Calculated properties

Compound  Space group  Functional  Remark  ΔEf [eV/atom]
Pt2AgZn  P4/mmm  LDA  doubtful: it includes the strain energy of another functional's geometry  -0.29